Computed values

Pd at the coincidence interface of Cu(111) with Ta-terminated rock-salt TaN(111), most stable site, one solute atom per 0.72 nm², matched at 13:9 surface cells, rotated by 13.9°, TaN strained by -2.3% and -2.3%
functional: r²SCAN
remark: an idealized interface, with no sites tried inside the TaN; the partner has distorted
nearest Cu neighbor distance of the Pd solute: 2.48 angstrom
nearest Ta neighbor distance of the Pd solute: 2.67 angstrom
net atomic charge of the Pd solute (Bader): -0.73 e
Voronoi volume VV of solute Pd: 13.2 Å3